First-principles data

Ca2AgAl7 in P4mm
functional: anisotropic Eliashberg theory in r2SCAN
superconducting temperature by anisotropic Eliashberg theory in r2SCAN: 0.0 K

ordered Rb0.4Na0.6NbO3 in R3c, #161
functional: r2SCAN+rVV10
remark: without LO-TO splitting
top optical phonon: 915 cm-1

RbInP2Se6 in P312, #149
functional: HSE06
calculated least direct gap: 2.34 eV
density: 3.70 g/cm³

hafnium monohydride (HfH) in R3m, #160
functional: r2SCAN
density: 12.20 g/cm³
energy above competing phases: 56 meV/atom
cohesive energy: 4.74 eV/atom
states at Fermi level: 0.27 per eV per atom

Li-Au-Al compound LiAu2Al in Fm-3m, #225
functional: r2SCAN
net moment: 0.00 μB/atom

Li7BaZn in P4/mmm
functional: r2SCAN
volume: 24.9 Å³/atom

CaYS2 in I41/amd
functional: r2SCAN
net moment: 0.00 μB/atom

rubidium nickel chloride (Rb2NiCl6) in Fm-3m, #225
functional: r2SCAN+rVV10
density: 3.26 g/cm³
energy above competing phases: -10 meV/atom
cohesive energy: 3.11 eV/atom

Tb5O4I3Cl4 in R-3
functional: r2SCAN+rVV10
energy of formation: -3.04 eV/atom

In3Sn4P3S4 in R3m
functional: r2SCAN+rVV10
volume: 25.0 Å³/atom

radium zinc arsenide (RaZn2As2) in I4/mmm, #139
functional: r2SCAN+rVV10
density-of-states mass of the electrons: 0.32 mₑ
electron mass in the lightest direction: 0.18 mₑ
electron mass in the heaviest direction: 1.13 mₑ
electrons' distance to the next band at their edge: 0.94 eV
density-of-states mass of the holes: 0.45 mₑ
hole mass in the lightest direction: 0.15 mₑ

Ca4HF7 in Pm, #6
functional: r2SCAN
calculated least direct gap: 6.17 eV

KI3O8 in P-421m
functional: r2SCAN
electronic permittivity: 3.25
lowest optical vibration at Γ: 4 cm⁻¹
highest vibration at Γ, with the longitudinal shift: 866 cm⁻¹
mean frequency of the polar vibrations: 30 cm⁻¹

TaWO5(ClO2) in P-1, #2
functional: r2SCAN
density: 5.91 g/cm³
energy above competing phases: 112 meV/atom
cohesive energy: 5.62 eV/atom

magnesium gallium telluride (MgGa2Te4) in P-42m, #111
functional: r2SCAN+rVV10
energy above competing phases: 20 meV/atom

Mg-Hg-In compound MgHgIn in P4mm, #99, wavelength: 250, thickness: 10
functional: PBEsol
chroma C*: 1
share of sunlight that a flat surface absorbs: 11 %
transmittance of daylight through a film 10 nm thick: 18 %
width of the hyperbolic range of photon energy: 0.00 eV
contrast of the reflectance between polarisations at 250 nm: 0 points

Cu-Zn-Ga compound Cu5Zn4Ga in C2/m, #12
functional: r2SCAN
share of sunlight that a flat surface absorbs: 22 %
plasmonic quality −ε1/ε2 at 800 nm: 6.26
reflectance at 800 nm: 94 %
transmittance of daylight through a film 10 nm thick: 39 %
contrast of the reflectance between polarisations at 800 nm: 1 points
ratio of the second-greatest to the greatest of the three principal plasma energies: 0.99

NaInGeTe4 in I-4, #82
functional: r2SCAN+rVV10 with independent particles and HSE06's gap
electronic permittivity by independent particles: 7.76
spread of the onset of absorption between polarisations: 0.09 eV
limiting solar efficiency of a film 500 nm thick: 13.5 %
absorption coefficient at 589 nm: 0.49 per μm

ordered Sr0.5Ca0.5S in R-3m, #166
functional: r2SCAN
lowest optical vibration: 130 cm⁻¹
lowest polar vibration: 192 cm⁻¹
width of negative permittivity between 30 and 330 cm⁻¹: 93 cm⁻¹

ordered NaSn0.5Ge0.5Br3 in R3, #146
functional: HSE06
calculated band gap: 3.13 eV

potassium barium bismuth iodide (K2Ba2Bi4I3) in I4/mmm, #139
functional: the learned potential PET-MAD, at its own relaxed structure and not DFT's
volume, as a learned potential alone relaxes it: 40.06 Å³ per atom
formation energy, as a learned potential alone relaxes it: -1.186 eV per atom
energy above rivals, as a learned potential alone relaxes it: 66 meV per atom

calcium rhodium boride (CaRh2B2) in Fddd, #70
functional: r2SCAN
share of sunlight that a flat surface absorbs: 50 %
plasmonic quality −ε1/ε2 at 800 nm: 0.00
reflectance at 800 nm: 47 %
transmittance of daylight through a film 10 nm thick: 23 %
contrast of the reflectance between polarisations at 800 nm: 16 points

palladium copper indium silicide (Pd4CuInSi) in P4/mmm, #123
functional: r2SCAN
net moment: 0.00 μB/atom

Y-Cd-Ga compound YCdGa in P-6m2, #187
functional: r2SCAN
density: 6.74 g/cm³
energy above competing phases: 81 meV/atom
cohesive energy: 3.21 eV/atom
states at Fermi level: 0.53 per eV per atom